Simulation summary

| Compound | Space group | Functional | Result |
|---|---|---|---|
| RhF6 | Pnma | r²SCAN+rVV10 | mean Bader charge on rhodium atoms 2.48 e; mean Bader charge on fluorine atoms -0.41 e |
| Ti2Ni4GaAl | P-3m1, trigonal | r2SCAN | interband ε_2 at 0.5 eV 17; interband ε_2 at 0.75 eV 20; interband ε_2 at 1 eV 32; interband ε_2 at 1.25 eV 17; interband ε_2 at 1.5 eV 15; interband ε_2 at 2 eV 29 |